compound; space group; method; result
BaLaSb2Se6; P21/c; r²SCAN+rVV10; "elastic modulus c44 22.5 GPa; elastic modulus c55 34.7 GPa; elastic modulus c66 18.0 GPa; elastic modulus c15 1.2 GPa; elastic modulus c25 -0.1 GPa; elastic modulus c35 2.6 GPa"
FrAlS3; P21/c; r²SCAN+rVV10; formation energy per atom -1.21 eV per atom
Y2FeSi; Amm2; r2SCAN meta-GGA; "yttrium 4d density of states at the Fermi energy per eV per yttrium atom 0.17; iron 3d density of states at the Fermi energy per eV per iron atom 0.12; silicon 3p density of states at the Fermi energy per eV per silicon atom 0.11"
BaCN2 (barium cyanamide); R-3c; HSE06 hybrid DFT; theoretical band gap Eg 3.28 eV
La2Ag2Au; Amm2; r2SCAN meta-GGA; "lanthanum 5d density of states at the Fermi energy per eV per lanthanum atom 1.10; lanthanum 4f density of states at the Fermi energy per eV per lanthanum atom 0.13; silver 4d density of states at the Fermi energy per eV per silver atom 0.047; gold 5d density of states at the Fermi energy per eV per gold atom 0.045"
La2AlSb4; P-4m2; r²SCAN+rVV10; "distance between the nearest aluminum and antimony atoms 2.71 Å; NN Sb–Sb separation 3.10 Å; distance between the nearest lanthanum and antimony atoms 3.33 Å"
LaYCo2Si4; Pm; r2SCAN meta-GGA; theoretical band gap Eg 0.00 eV
La4CoCu2; C2/m; r2SCAN meta-GGA; site-resolved magnetic moment (Co) 0.16 μ_B
BaIrAs; P213; r²SCAN+rVV10; "optical dielectric constant (real part, 633 nm) 9.8; ε2 at 633 nm 12"
RbMgTiBr6; C2/c; r²SCAN+U+rVV10 shifted to the HSE06 gap; "refractive index at 589 nm at 29° to the c axis 1.82; refractive index for 589 nm light polarised at an angle of 30° to the a-axis 1.84; index of refraction for b-polarized light (589 nm) 1.85"
monoclinic cobalt metavanadate; -; r²SCAN+U; "elastic modulus c44 53.0 GPa; elastic modulus c55 49.6 GPa; elastic modulus c66 53.5 GPa; elastic modulus c15 -21.9 GPa; elastic modulus c25 -48.6 GPa; elastic modulus c35 -51.6 GPa"
C15H13MnNO5; P-1; r²SCAN+rVV10; atomic volume 9.8 Å3/atom
Zn(NO3)2; Pa-3; r2SCAN meta-GGA; energy separation between the two highest valence bands 0.00 eV
Ca5Ga2Al; I4/mcm; r2SCAN meta-GGA; "ρλ figure of merit along the worst transport axis 36.7 ×10⁻¹⁶ Ω m²; spin polarization of the current 15 %"
SrCaS2; P63/mmc; r²SCAN+rVV10; "me* (DOS) 1.2 m_e; effective density of states for electrons at T = 300 K 3.3e+19 cm^-3; energy of the next conduction band above the lowest one 0.71 eV; valence-band hole effective mass 0.66 m_e; DOS effective mass m*_DOS (holes) 1.1 m_e; VB effective density of states at 300 K 2.8e+19 cm^-3"
K3Li3MgBr8; R-3m; r²SCAN+rVV10; "mn* parallel to the (001) plane 0.40 m_e; electron effective mass along c 0.36 m_e"